Relaxed structures from a DFT study of an In vacancy near the interface of Al2O3 on As-terminated In0.5Ga0.5As(001)

They can include metastable forms and reference structures, such as a clean host or a free molecule. Learned potentials proposed many of the starting structures, and made any amorphous part.

A periodic cell (Al58As56Ga24H4In23O81, charge -2, net moment 1 μB), relaxed in r2SCAN:
246
Lattice="11.849 0 0 0 11.7451 0 -0.5169 -0.4714 31.2563" pbc="T T T"
As 1.187 7.103 0.042
As 8.131 2.131 0.209
As 4.201 4.686 0.215
As 8.091 8 0.253
As 0.829 0.782 0.374
H 5.268 5.752 0.42
As 9.748 9.796 0.608
As 3.468 9.454 0.718
Ga 9.415 5.905 1.114
As 11.678 2.774 1.458
Ga 8.665 0.088 1.59
In 5.818 8.884 1.55
In 5.764 3.04 1.717
Ga 2.522 5.806 1.659
Ga 2.656 11.529 1.681
In -0.02 8.54 1.824
As 7.582 4.497 2.904
As 4.16 1.328 2.974
As 10.258 1.423 3.047
As 1.333 4.059 3.049
As 4.193 7.163 3.059
As 7.381 10.286 3.142
As 10.101 7.151 3.209
As 1.426 10.114 3.304
Ga 8.749 2.913 4.433
Ga 2.819 2.729 4.543
In 5.802 5.683 4.496
In 11.682 5.639 4.597
Ga 2.875 8.606 4.59
Ga 8.722 8.678 4.57
In 5.712 11.672 4.593
In 11.671 11.604 4.658
As 7.403 1.397 5.96
As 4.181 4.217 5.993
As 1.467 7.135 6.019
As 7.322 7.213 6.019
As 1.463 1.319 6.076
As 10.063 4.229 6.075
As 4.174 10.134 6.062
As 10.053 10.132 6.074
In 5.774 2.778 7.503
In 11.688 2.775 7.534
Ga 2.812 5.68 7.477
Ga 8.687 5.741 7.488
In 11.696 8.621 7.493
In 5.763 8.671 7.541
Ga 2.809 11.578 7.538
Ga 8.692 11.629 7.485
As 4.18 1.303 8.995
As 10.075 1.296 8.976
As 1.433 4.264 8.975
As 7.327 4.286 8.99
As 4.148 7.153 8.957
As 10.065 7.17 8.965
As 1.429 10.104 8.984
As 7.356 10.167 8.982
Ga 2.793 2.79 10.432
Ga 8.714 2.793 10.418
Ga 2.781 8.597 10.44
Ga 8.713 8.666 10.43
In 5.774 -0.145 10.505
In 5.697 5.712 10.501
In 11.632 5.68 10.456
In 11.671 11.572 10.466
As 1.398 1.367 11.895
As 7.372 1.381 11.933
As 10.068 4.185 11.948
As 1.375 7.143 11.91
As 7.306 7.222 11.907
As 4.186 10.042 11.886
As 10.087 10.086 11.921
As 4.115 4.21 11.977
Ga 2.805 -0.168 13.223
Ga 8.789 -0.086 13.349
Ga 8.63 5.682 13.314
Ga 2.664 5.643 13.414
In -0.19 8.604 13.426
In -0.19 2.748 13.521
In 5.795 2.819 13.485
In 5.747 8.637 13.509
As 4.149 1.221 14.736
As 1.426 10.221 14.708
As 3.991 7.124 14.843
As 9.956 7.096 14.799
As 7.402 10.268 14.809
As 10.083 1.265 15.003
As 7.3 4.404 14.962
As 1.35 4.231 15.07
Ga 8.758 8.754 16.221
Ga 2.853 8.873 16.199
Ga 2.777 2.518 16.347
In 5.654 -0.197 16.357
Ga 8.8 2.973 16.394
In -0.117 -0.249 16.463
In 5.522 5.74 16.464
In 11.496 5.773 16.472
As 0.733 8.002 17.428
As 6.592 7.963 17.502
As 2.062 0.554 17.683
As 7.325 1.42 17.741
As 4.544 3.583 17.659
H 8.43 0.37 17.769
As 10.599 9.48 17.812
As 4.66 9.584 17.813
As 10.022 4.631 18.37
H 1.043 7.715 18.885
Al 3.046 3.975 19.406
O 1.464 4.716 19.793
O 9.689 -0.158 19.864
O -0.008 2.086 19.909
Al -0.135 3.884 19.937
O 6.943 5.942 19.861
Al 6.937 7.879 19.92
Al 1.526 1.098 19.962
Al 8.713 5.81 20.054
Al 7.407 1.813 20.183
O 6.963 9.662 20.194
O 4.531 0.329 20.395
O 2.759 2.449 20.412
Al 10.383 1.261 20.468
O 9.058 2.467 20.542
O 8.763 7.591 20.509
Al 8.367 10.711 20.5
O 3.862 5.162 20.568
Al 5.677 10.853 20.709
O 6.004 2.783 20.776
Al 4.407 1.935 20.854
Al 5.509 5.759 20.866
O 7.173 0.214 20.966
Al 2.191 5.822 21.093
O 5.479 7.533 21.097
O 1.074 -0.047 21.216
O 2.679 7.518 21.44
O 0.435 6.397 21.623
O 11.219 3.833 21.723
O 8.756 5.047 21.687
Al 9.83 8.322 21.786
O -0.29 8.918 21.844
O 9.153 9.979 21.941
Al 9.285 3.404 22.102
Al 4.187 8.315 22.052
O 4.785 10.03 22.077
O 10.454 1.074 22.307
Al 0.685 10.444 22.311
O 6.206 5.137 22.41
Al 1.111 7.889 22.364
Al 6.106 3.339 22.519
O 4.278 2.666 22.555
O 1.999 4.744 22.571
O 7.758 2.591 22.696
Al 0.205 5.059 22.714
Al 7.847 5.958 22.963
O 1.948 9.45 23.017
Al 9.803 11.245 22.974
Al 2.697 3.266 23.115
O 9.298 7.205 23.092
Al 11.32 2.15 23.457
O 1.207 2.443 23.645
Al 4.81 10.967 23.643
O 5.896 0.76 23.73
O 11.387 10.884 23.69
O 10.021 3.279 23.791
O 4.111 7.723 23.76
O 8.487 -0.037 23.993
Al 7.498 1.448 24.01
O 1.267 7.341 24.059
O 3.545 0.496 24.208
O 7.059 7.151 24.21
O 6.024 3.172 24.352
O 8.191 4.944 24.437
O -0.309 5.25 24.405
O 6.143 10.021 24.449
Al 4.656 1.895 24.549
Al 2.579 8.583 24.58
O 3.261 3.305 24.819
Al 5.412 7.241 24.848
Al 8.774 7.624 24.76
O 3.751 9.956 24.894
O 8.998 9.279 24.994
Al 9.9 4.685 25.058
Al 7.754 10.433 25.063
O -0.402 1.49 25.19
Al 6.646 4.572 25.216
Al -0.245 -0.328 25.359
O 5.157 5.534 25.369
Al 0.863 6.241 25.374
Al 1.38 2.4 25.516
Al 2.948 -0.345 25.728
O 8.051 1.724 25.723
O 9.636 6.592 25.936
O 1.241 10.708 25.925
Al 3.682 4.643 25.952
O 2.439 5.808 26.007
Al 5.311 9.92 26.079
O 5.044 1.787 26.318
O 2.116 8.344 26.297
O 10.224 -0.162 26.443
O 2.406 1.252 26.382
Al 9.809 1.697 26.365
O 9.882 3.592 26.442
O 5.4 8.146 26.381
O 0.826 3.555 26.622
O 6.977 10.63 26.649
Al 6.682 2.192 26.771
O 6.845 3.986 26.834
O 0.272 6.581 27.009
O 4.236 11.028 26.99
Al 10.555 7.304 27.346
Al 1.054 9.401 27.346
O 11.058 9.04 27.359
O 3.732 3.738 27.466
Al 3.528 1.97 27.608
Al 2.086 6.734 27.699
Al 10.516 10.667 27.956
Al 5.224 7.569 28.082
O 9.739 1.864 28.204
Al 9.792 3.643 28.214
O 3.944 6.389 28.218
O 8.094 8.676 28.193
Al 7.488 10.271 28.321
O 7.095 1.762 28.391
Al 1.002 3.695 28.35
O 0.345 11.022 28.425
Al 6.888 4.7 28.474
O 6.654 6.468 28.465
O 1.95 5.127 28.745
O 1.741 8.34 28.673
O 1.825 2.087 28.775
O 4.548 9.012 28.835
Al 4.594 11.133 28.761
O 9.006 11.149 28.775
O 9.881 6.726 28.923
O 4.469 1.267 28.955
O 8.499 4.434 29.011
Al 3.738 4.75 28.988
O 11.229 4.166 29.08
Al 8.499 1.051 29.243
Al 8.146 7.281 29.166
O 5.565 3.893 29.29
O 2.838 10.978 29.288
O 6.252 10.988 29.261
Al 1.428 0.403 29.386
Al 2.957 9.183 29.636
Al 5.85 2.123 29.661
Al 10.627 5.527 30.186
H 9.626 9.555 30.428

A periodic cell (Al58As56Ga24H4In23O81, charge -1, net moment 2 μB), relaxed in r2SCAN:
246
Lattice="11.849 0 0 0 11.7451 0 -0.5169 -0.4714 31.2563" pbc="T T T"
As 3.959 4.642 0.077
As 8.286 7.735 0.242
As 0.994 0.718 0.428
As 8.533 1.818 0.394
H 5.143 5.539 0.393
As 0.358 6.224 0.604
As 3.57 9.359 0.638
As 9.842 9.622 0.602
In 6.113 2.692 1.34
In 5.908 8.657 1.542
As 11.727 2.62 1.571
Ga 2.479 5.639 1.738
Ga 9.298 5.838 1.659
Ga 2.836 11.453 1.708
In 0.082 8.503 1.804
Ga 8.853 11.594 1.768
As 4.347 1.3 2.924
As 7.531 4.271 2.975
As 4.223 7.026 3.072
As 10.38 1.262 3.22
As 1.389 3.898 3.186
As 7.432 10.085 3.199
As 1.556 10.025 3.309
As 10.262 7.244 3.442
Ga 8.805 2.777 4.517
In 5.82 5.542 4.537
Ga 2.949 2.597 4.575
Ga 2.954 8.5 4.633
In 5.788 11.58 4.579
In 11.759 5.536 4.694
Ga 8.752 8.609 4.752
In -0.035 11.459 4.772
As 7.455 1.27 6.031
As 4.23 4.119 6.079
As 10.103 4.151 6.149
As 1.543 7.052 6.098
As 7.337 7.088 6.095
As 4.248 10.062 6.097
As 1.589 1.216 6.153
As 10.123 10.071 6.199
In -0.08 2.692 7.561
In 5.845 2.687 7.555
Ga 2.875 5.6 7.555
Ga 8.734 5.671 7.569
In -0.085 8.534 7.568
In 5.815 8.594 7.593
Ga 2.9 11.486 7.618
Ga 8.762 11.57 7.582
As 10.141 1.26 9.047
As 1.485 4.189 9.047
As 4.198 7.097 9.03
As 4.25 1.236 9.082
As 7.381 4.207 9.059
As 10.109 7.123 9.058
As 1.491 10.033 9.061
As 7.406 10.094 9.057
Ga 2.851 2.726 10.501
Ga 8.781 2.749 10.484
In -0.163 5.622 10.514
In 5.76 5.658 10.542
Ga 2.836 8.537 10.511
Ga 8.762 8.635 10.525
In -0.119 11.524 10.51
In 5.836 11.531 10.581
As 1.437 1.317 11.964
As 7.424 1.347 12.002
As 10.117 4.146 12.026
As 4.171 4.18 12.039
As 1.413 7.101 11.979
As 7.354 7.164 11.978
As 4.229 9.991 11.968
As 10.13 10.106 12.02
Ga 2.838 11.531 13.282
Ga 8.698 5.655 13.379
Ga 8.812 -0.071 13.46
In 5.838 2.782 13.535
Ga 2.712 5.609 13.464
In -0.142 8.593 13.477
In -0.129 2.727 13.576
In 5.797 8.585 13.567
As 4.164 1.207 14.779
As 9.998 7.098 14.849
As 1.451 10.208 14.792
As 4.037 7.074 14.907
As 7.449 10.231 14.869
As 7.341 4.384 15.038
As 10.148 1.305 15.141
As 1.407 4.198 15.127
Ga 2.875 8.822 16.238
In 5.656 -0.242 16.346
Ga 8.811 8.741 16.296
Ga 2.8 2.479 16.406
Ga 8.706 2.903 16.459
In 11.54 5.748 16.471
In 5.541 5.696 16.564
In -0.07 11.472 16.595
As 0.775 7.942 17.485
As 6.599 7.959 17.505
H 8.416 0.326 17.778
As 2.113 0.554 17.792
As 7.305 1.361 17.772
As 4.541 3.524 17.763
As 4.667 9.578 17.837
As 10.659 9.429 17.912
As 9.951 4.543 18.254
H 1.101 7.651 18.938
Al 2.974 3.998 19.427
O 1.371 4.715 19.748
O 9.604 -0.211 19.757
O 6.849 5.943 19.842
Al -0.203 3.8 19.866
Al 6.89 7.894 19.908
O -0.044 2.013 19.952
Al 8.605 5.76 19.992
Al 1.532 1.105 20.064
Al 7.418 1.791 20.2
O 6.913 9.671 20.186
O 4.513 0.405 20.333
O 8.742 7.54 20.412
Al 10.369 1.103 20.511
O 9.084 2.378 20.543
O 3.784 5.224 20.541
Al 8.313 10.718 20.522
O 2.708 2.53 20.578
O 6.057 2.838 20.729
Al 5.617 10.881 20.661
Al 4.445 2.021 20.769
Al 5.435 5.804 20.878
O 7.116 0.215 20.978
Al 2.097 5.903 21.025
O 5.419 7.575 21.086
O 1.087 -0.044 21.294
O 2.603 7.584 21.398
O 11.109 3.914 21.595
O 8.701 5.017 21.63
O 0.351 6.453 21.581
Al 9.805 8.304 21.676
O -0.347 8.958 21.834
O 9.085 9.931 21.905
Al 9.282 3.374 22.034
Al 4.111 8.378 22.016
O 4.704 10.096 22.035
O 10.457 0.808 22.296
O 6.185 5.187 22.41
Al 1.048 7.926 22.362
Al 0.595 10.472 22.377
O 4.345 2.739 22.497
Al 6.123 3.387 22.478
O 1.956 4.846 22.501
Al 0.147 5.055 22.619
O 7.745 2.618 22.686
Al 2.683 3.305 22.839
Al 7.864 5.959 22.944
O 9.243 7.225 23.004
O 1.893 9.474 23.023
Al 9.67 10.923 23.248
Al 11.371 1.922 23.341
O 1.191 2.53 23.34
Al 4.734 11.048 23.6
O 10.056 3.072 23.688
O 4.059 7.776 23.722
O 5.828 0.817 23.771
O 11.351 10.771 23.834
O 8.423 0.118 24.057
O 3.479 0.594 24.149
Al 7.396 1.568 24.076
O 1.193 7.376 24.058
O 7.037 7.149 24.205
O 6.055 3.207 24.328
O 11.396 5.246 24.302
O 8.247 4.918 24.416
O 6.075 10.088 24.389
Al 4.591 2.005 24.503
O 8.988 9.52 24.543
Al 8.745 7.795 24.628
Al 2.533 8.634 24.562
O 3.182 3.377 24.658
Al 5.353 7.236 24.789
Al 9.912 4.372 24.905
O 3.703 10.039 24.858
O -0.078 1.438 25.003
Al 7.651 10.532 24.991
Al 6.638 4.637 25.177
Al 1.439 2.455 25.252
O 5.092 5.533 25.313
Al 0.758 6.183 25.29
Al -0.196 -0.239 25.412
Al 2.958 -0.228 25.698
O 7.779 1.697 25.899
Al 3.554 4.695 25.851
O 2.403 5.957 25.917
O 9.497 7.032 25.962
Al 5.257 9.912 26.011
O 1.294 10.821 25.984
O 2.395 1.376 26.303
O 4.89 2.062 26.325
O 0.86 3.726 26.283
O 5.277 8.151 26.307
O 2.176 8.504 26.319
O 9.794 3.508 26.438
O 10.264 0.104 26.495
Al 9.439 1.71 26.62
O 7.033 10.323 26.618
O 6.803 4.113 26.823
O 0.227 6.816 26.841
O 4.35 11.183 26.889
Al 6.484 2.357 26.952
Al 10.527 7.62 27.24
O 11.094 9.324 27.261
Al 1.082 9.615 27.364
O 3.388 3.932 27.477
Al 2.05 7.037 27.476
Al 3.392 2.12 27.573
Al 0.993 3.735 28.022
Al 5.149 7.674 28.038
Al 10.556 10.879 28.009
O 3.757 6.603 28.211
Al 9.615 3.767 28.271
O 8.381 8.539 28.34
Al 7.624 10.084 28.279
O 9.271 2.006 28.363
Al 6.714 4.921 28.399
O 6.554 6.66 28.414
O 0.376 11.194 28.461
O 6.786 2.128 28.662
O 1.735 2.192 28.652
O 1.551 5.414 28.673
O 1.712 8.51 28.672
O 8.978 11.178 28.706
Al 4.677 11.299 28.662
O 11.242 4.146 28.78
O 8.426 4.962 28.829
O 10.309 6.815 28.827
O 4.647 9.222 28.752
O 4.346 1.408 28.902
Al 3.53 4.999 28.998
O 6.471 11.245 29.032
Al 8.415 6.947 29.1
O 5.316 4.239 29.183
O 2.9 11.092 29.209
Al 7.942 0.852 29.302
Al 1.479 0.525 29.415
Al -0.16 5.787 29.455
Al 3.019 9.321 29.591
Al 5.408 2.525 29.821
H 9.686 9.489 30.435

A periodic cell (Al58As56Ga24H4In23O81, charge -2, net moment 1 μB), relaxed in r2SCAN:
246
Lattice="11.849 0 0 0 11.7451 0 -0.5169 -0.4714 31.2563" pbc="T T T"
As 7.942 2.109 0.245
As 4.141 4.732 0.238
As 1.076 1.075 0.308
As 8.07 7.838 0.306
H 5.236 5.775 0.417
As 0.864 6.715 0.558
As 10.875 4.914 0.682
As 3.486 9.447 0.653
As 9.595 9.77 0.686
In 5.778 8.787 1.615
Ga 2.724 11.585 1.601
In 5.733 3.035 1.696
Ga 9.049 6.055 1.834
Ga 8.609 0.123 1.882
Ga 2.62 5.65 2.016
In 11.704 8.682 1.964
As 10.269 1.641 2.928
As 4.143 1.395 3.051
As 1.221 3.939 3.071
As 7.445 4.481 3.103
As 4.186 7.223 3.207
As 7.277 10.229 3.245
As 1.413 10.266 3.313
As 10.147 7.34 3.568
Ga 8.782 2.828 4.502
In 11.545 0.054 4.581
Ga 2.769 2.88 4.597
In 5.676 -0.015 4.655
In -0.049 5.593 4.656
In 5.766 5.772 4.68
Ga 2.804 8.707 4.654
Ga 8.672 8.819 4.796
As 1.44 1.363 6.107
As 7.356 1.431 6.074
As 4.177 4.265 6.135
As 10.047 4.289 6.128
As 1.444 7.213 6.116
As 4.132 10.207 6.144
As 7.309 7.28 6.184
As 10.08 10.281 6.178
Ga 2.755 -0.097 7.596
Ga 8.686 -0.03 7.581
In 5.767 2.826 7.609
In 11.686 2.831 7.558
Ga 2.809 5.761 7.558
Ga 8.704 5.788 7.579
In 11.676 8.706 7.555
In 5.721 8.753 7.634
As 1.426 4.316 9.047
As 4.152 1.354 9.085
As 10.077 1.387 9.061
As 7.341 4.331 9.084
As 4.135 7.221 9.062
As 10.062 7.258 9.067
As 1.415 10.16 9.079
As 7.35 10.23 9.079
In 11.66 -0.1 10.518
Ga 2.785 2.848 10.505
Ga 8.729 2.86 10.501
In 11.638 5.744 10.509
Ga 2.77 8.659 10.52
Ga 8.703 8.746 10.532
In 5.76 -0.087 10.577
In 5.711 5.772 10.551
As 1.393 1.415 11.974
As 7.377 1.44 12.011
As 4.132 4.277 12.049
As 10.086 4.251 12.032
As 1.371 7.198 11.993
As 7.316 7.259 11.995
As 4.186 10.09 11.974
As 10.087 10.199 12.034
Ga 2.795 -0.126 13.284
Ga 8.665 5.74 13.388
Ga 8.765 0.007 13.464
In 5.799 2.87 13.539
Ga 2.677 5.702 13.466
In -0.186 8.676 13.487
In -0.164 2.821 13.576
In 5.756 8.677 13.568
As 4.146 1.268 14.778
As 1.435 10.267 14.8
As 4.012 7.152 14.917
As 9.976 7.161 14.87
As 7.423 10.294 14.883
As 7.329 4.445 15.047
As 10.13 1.368 15.132
As 1.393 4.269 15.129
Ga 8.79 8.8 16.308
Ga 2.858 8.886 16.267
In 5.633 -0.184 16.358
Ga 2.79 2.543 16.395
Ga 8.699 2.947 16.457
In 5.517 5.748 16.548
In 11.531 5.798 16.476
In -0.091 -0.218 16.585
As 0.762 7.991 17.495
As 6.594 7.984 17.513
H 8.425 0.347 17.74
As 4.567 3.551 17.728
As 2.115 0.589 17.757
As 7.317 1.386 17.767
As 10.651 9.482 17.921
As 4.686 9.62 17.868
As 9.999 4.512 18.248
H 1.087 7.701 18.949
Al 3.014 3.935 19.426
O 9.607 -0.25 19.748
O 1.412 4.654 19.747
O 6.885 5.881 19.817
Al -0.16 3.739 19.863
Al 6.921 7.827 19.907
O -0.003 1.95 19.962
Al 8.641 5.697 19.974
Al 1.576 1.042 20.056
Al 7.453 1.739 20.201
O 6.949 9.594 20.204
O 4.513 0.329 20.328
O 8.78 7.47 20.405
Al 10.404 1.044 20.503
O 9.131 2.324 20.52
Al 8.337 10.656 20.521
O 2.748 2.463 20.566
O 3.823 5.143 20.56
Al 5.623 10.797 20.617
O 6.067 2.772 20.713
Al 4.469 1.936 20.786
O 7.125 0.151 20.938
Al 5.478 5.727 20.868
Al 2.133 5.816 21.042
O 5.453 7.495 21.078
O 1.162 -0.136 21.271
O 2.639 7.493 21.411
O 11.146 3.861 21.587
O 8.743 4.954 21.607
O 0.388 6.377 21.594
Al 9.866 8.226 21.658
O -0.287 8.882 21.839
O 9.149 9.852 21.874
Al 9.334 3.315 22.011
Al 4.146 8.288 22.02
O 4.726 10.006 22.006
O 10.516 0.728 22.28
O 6.241 5.114 22.395
Al 1.09 7.832 22.398
Al 0.68 10.388 22.368
O 4.373 2.646 22.5
Al 6.157 3.317 22.46
O 1.976 4.74 22.504
O 7.784 2.544 22.626
Al 0.177 4.986 22.635
Al 2.708 3.21 22.868
Al 7.931 5.899 22.927
O 9.334 7.143 22.993
O 1.942 9.367 23.049
Al 9.751 10.827 23.22
Al 11.402 1.82 23.371
O 1.228 2.405 23.382
Al 4.779 10.938 23.573
O 5.881 0.715 23.699
O 10.092 2.985 23.663
O 4.118 7.685 23.72
O 11.433 10.722 23.815
O 8.466 0.01 23.963
Al 7.456 1.462 23.993
O 3.526 0.467 24.118
O 1.233 7.254 24.085
O 7.125 7.092 24.176
O 6.109 3.113 24.298
O -0.4 5.14 24.325
O 6.13 9.974 24.349
Al 4.634 1.885 24.449
O 8.309 4.842 24.388
O 9.064 9.441 24.521
O 3.24 3.282 24.649
Al 8.84 7.714 24.624
Al 2.582 8.509 24.598
Al 5.44 7.183 24.773
Al 9.959 4.272 24.896
O 3.761 9.923 24.857
Al 7.706 10.45 24.932
O -0.096 1.375 25.07
Al 6.692 4.563 25.124
O 5.172 5.474 25.235
Al 1.472 2.379 25.3
Al 0.839 6.044 25.348
Al -0.131 -0.339 25.421
Al 3.012 -0.339 25.689
O 7.9 1.618 25.78
Al 3.665 4.616 25.813
O 2.502 5.858 25.918
O 9.572 6.955 25.971
Al 5.324 9.836 25.991
O 1.347 10.694 25.978
O 4.971 1.848 26.236
O 2.452 1.271 26.283
O 0.945 3.675 26.317
O 5.404 8.079 26.308
O 2.21 8.358 26.343
O 9.865 3.379 26.407
O 10.287 -0.087 26.464
Al 9.544 1.571 26.55
O 7.086 10.359 26.562
Al 6.558 2.25 26.776
O 6.824 4.019 26.755
O 0.294 6.623 26.923
O 4.397 11.073 26.875
Al 10.614 7.434 27.286
O 11.137 9.154 27.344
O 3.716 3.808 27.384
Al 1.145 9.468 27.383
Al 3.49 2.035 27.537
Al 2.133 6.839 27.59
Al 5.275 7.598 28.049
Al 10.601 10.749 28.016
Al 1.046 3.741 28.082
Al 9.682 3.593 28.229
O 3.924 6.504 28.228
Al 7.602 10.105 28.244
O 9.416 1.833 28.316
O 6.919 2.008 28.441
Al 6.804 4.721 28.387
O 6.615 6.467 28.425
O 8.118 8.516 28.359
O 0.425 11.097 28.427
O 1.845 2.153 28.599
O 1.911 5.191 28.628
Al 4.725 11.223 28.641
O 11.263 4.163 28.741
O 1.809 8.393 28.694
O 9.025 11.087 28.739
O 8.48 4.705 28.826
O 4.738 9.138 28.771
O 4.444 1.328 28.892
Al 3.686 4.844 28.936
O 10.072 6.793 28.877
O 6.499 11.224 29.024
Al 8.248 6.99 29.145
O 2.96 11.003 29.13
Al 1.56 0.45 29.35
Al 8.021 0.814 29.252
O 5.445 4.05 29.262
Al 3.094 9.246 29.585
Al 5.675 2.31 29.739
Al 10.903 5.543 29.88
H 9.518 9.477 30.509

A periodic cell (Al58As56Ga24H4In23O81, charge -1), relaxed in r2SCAN:
246
Lattice="11.849 0 0 0 11.7451 0 -0.5169 -0.4714 31.2563" pbc="T T T"
As 7.973 2.269 0.163
As 4.199 4.637 0.191
As 0.943 0.979 0.318
As 8.109 7.463 0.25
H 5.324 5.64 0.403
As 10.809 4.635 0.527
As 0.667 6.478 0.538
As 9.494 9.51 0.549
As 3.45 9.387 0.693
In 5.812 8.677 1.59
In 5.832 2.745 1.693
Ga 2.567 11.472 1.696
Ga 9.075 0.079 1.841
As 11.783 2.719 1.832
Ga 2.679 5.714 1.814
Ga 9.03 5.721 1.92
In 11.57 8.598 1.929
As 4.116 1.233 3.045
As 7.397 10.13 3.122
As 1.45 4.082 3.204
As 7.513 4.156 3.221
As 4.165 7.168 3.187
As 1.128 10.29 3.352
As 10.088 7.181 3.539
In 11.033 0.406 4.436
In 5.765 5.623 4.643
Ga 2.684 8.702 4.628
In 5.731 11.527 4.569
Ga 2.806 2.623 4.674
Ga 8.946 2.549 4.755
In 11.699 5.566 4.759
Ga 8.603 8.704 4.765
As 1.307 1.196 6.033
As 7.293 1.255 6.118
As 4.133 4.17 6.109
As 1.432 7.147 6.123
As 4.106 10.121 6.099
As 10.04 10.217 6.088
As 10.054 4.198 6.249
As 7.264 7.165 6.163
In 11.635 8.678 7.516
In -0.123 2.72 7.619
In 5.727 2.737 7.609
Ga 2.786 5.676 7.57
Ga 8.658 5.737 7.622
In 5.678 8.653 7.612
Ga 8.648 11.546 7.599
Ga 2.717 11.56 7.556
As 10.043 1.277 9.045
As 4.101 1.272 9.069
As 7.307 4.242 9.08
As 1.419 4.251 9.075
As 4.108 7.139 9.062
As 10.039 7.221 9.058
As 1.39 10.088 9.061
As 7.293 10.116 9.092
Ga 2.772 2.776 10.524
Ga 8.712 2.77 10.492
In 11.607 5.696 10.509
Ga 2.741 8.59 10.519
In 11.639 11.572 10.521
In 5.723 -0.159 10.573
In 5.689 5.696 10.559
Ga 8.672 8.675 10.553
As 1.368 1.348 11.977
As 7.347 1.373 12.003
As 10.06 4.184 12.017
As 1.346 7.139 11.998
As 7.288 7.187 12.002
As 4.153 10.025 11.976
As 10.061 10.137 12.037
As 4.114 4.21 12.059
Ga 2.775 -0.181 13.295
Ga 8.646 5.676 13.388
Ga 8.745 -0.045 13.464
In 5.788 2.812 13.548
Ga 2.659 5.644 13.473
In -0.203 8.63 13.496
In -0.183 2.768 13.577
In 5.732 8.618 13.575
As 4.127 1.222 14.787
As 1.411 10.227 14.813
As 3.993 7.091 14.927
As 9.953 7.112 14.861
As 7.399 10.248 14.878
As 10.113 1.319 15.135
As 1.374 4.218 15.133
As 7.311 4.393 15.053
Ga 2.841 8.84 16.264
Ga 8.769 8.756 16.299
In 5.617 -0.227 16.365
Ga 2.773 2.498 16.41
Ga 8.689 2.903 16.459
In 11.515 5.765 16.469
In -0.102 -0.251 16.61
In 5.515 5.706 16.569
As 0.74 7.956 17.497
As 6.573 7.963 17.513
H 8.418 0.307 17.747
As 2.105 0.565 17.793
As 7.312 1.347 17.776
As 4.549 3.506 17.758
As 10.623 9.443 17.916
As 4.65 9.584 17.863
As 9.98 4.508 18.248
H 1.056 7.658 18.95
Al 3.009 3.979 19.439
O 9.629 -0.225 19.75
O 1.409 4.696 19.753
O 6.884 5.92 19.829
Al -0.164 3.776 19.863
Al 6.925 7.869 19.906
O 0.008 1.988 19.978
Al 8.64 5.729 19.969
Al 1.581 1.08 20.084
Al 7.48 1.763 20.2
O 6.952 9.644 20.186
O 4.549 0.381 20.32
O 8.782 7.505 20.403
Al 10.419 1.069 20.512
O 9.149 2.35 20.532
Al 8.354 10.687 20.522
O 2.75 2.52 20.634
O 3.827 5.196 20.554
Al 4.508 2 20.749
O 6.115 2.819 20.709
Al 5.653 10.856 20.651
Al 5.481 5.777 20.88
O 7.156 0.189 20.975
Al 2.136 5.876 21.04
O 5.465 7.545 21.094
O 1.162 -0.09 21.298
O 2.648 7.55 21.419
O 11.152 3.908 21.587
O 8.748 4.984 21.601
O 0.396 6.428 21.604
Al 9.865 8.262 21.659
O -0.289 8.926 21.856
O 9.144 9.884 21.886
Al 9.351 3.353 22.019
Al 4.157 8.349 22.025
O 4.756 10.065 22.034
O 10.523 0.748 22.29
O 6.249 5.159 22.406
Al 1.098 7.885 22.404
Al 0.67 10.435 22.389
O 4.417 2.69 22.488
Al 6.189 3.355 22.462
O 1.994 4.794 22.496
O 7.81 2.58 22.647
Al 0.193 5.023 22.631
Al 2.722 3.234 22.758
Al 7.938 5.927 22.919
O 9.304 7.187 22.991
O 1.952 9.428 23.051
Al 9.753 10.849 23.237
O 1.25 2.449 23.313
Al 11.427 1.856 23.35
Al 4.806 11.006 23.601
O 5.901 0.779 23.735
O 10.121 3.02 23.672
O 4.121 7.749 23.729
O 11.43 10.744 23.845
O 8.486 0.03 24.01
Al 7.494 1.49 24.002
O 3.547 0.542 24.131
O 1.25 7.323 24.099
O 7.106 7.085 24.233
O 6.119 3.186 24.304
O -0.395 5.199 24.317
Al 4.648 1.973 24.434
O 8.333 4.879 24.376
O 6.149 10.048 24.398
O 9.074 9.456 24.537
O 3.234 3.332 24.613
Al 8.83 7.732 24.634
Al 2.599 8.591 24.586
Al 5.411 7.214 24.8
Al 9.974 4.311 24.905
O 3.779 9.999 24.871
O -0.014 1.413 25.026
Al 7.737 10.467 24.989
Al 6.696 4.655 25.101
Al 1.536 2.417 25.221
O 5.133 5.506 25.272
Al 0.831 6.102 25.333
Al -0.118 -0.273 25.429
Al 3.037 -0.266 25.698
O 7.92 1.681 25.784
Al 3.617 4.644 25.814
O 2.496 5.932 25.94
O 9.597 6.99 25.969
Al 5.338 9.879 26.022
O 1.37 10.778 25.993
O 0.986 3.725 26.234
O 2.478 1.339 26.292
O 4.952 2.007 26.252
O 5.337 8.12 26.325
O 2.25 8.464 26.343
O 9.883 3.461 26.445
O 10.336 0.045 26.509
Al 9.536 1.672 26.612
O 7.136 10.266 26.624
Al 6.577 2.345 26.741
O 6.866 4.105 26.735
O 0.315 6.74 26.905
O 4.431 11.143 26.904
Al 10.603 7.571 27.269
O 11.172 9.275 27.303
O 3.501 3.881 27.449
Al 1.162 9.575 27.386
Al 2.163 6.998 27.497
Al 3.526 2.064 27.551
Al 1.135 3.696 27.977
Al 10.642 10.846 28.041
Al 5.225 7.635 28.061
O 3.857 6.54 28.249
Al 9.725 3.702 28.304
Al 6.801 4.871 28.325
Al 7.715 10.014 28.3
O 9.405 1.935 28.374
O 6.914 1.993 28.38
O 6.626 6.601 28.371
O 8.442 8.457 28.373
O 0.474 11.155 28.47
O 1.873 2.165 28.618
O -0.471 4.119 28.692
O 1.697 5.336 28.7
O 1.799 8.464 28.691
Al 4.769 11.259 28.678
O 8.506 4.91 28.757
O 4.708 9.166 28.804
O 9.061 11.12 28.756
O 4.485 1.378 28.912
O 10.378 6.758 28.853
Al 3.667 4.905 28.989
O 6.555 11.162 29.039
Al 8.471 6.852 29.115
Al 7.993 0.808 29.24
O 5.446 4.135 29.15
O 2.993 11.072 29.222
Al 1.583 0.522 29.392
Al -0.052 5.74 29.378
Al 3.076 9.3 29.633
Al 5.733 2.416 29.695
H 9.694 9.014 30.467
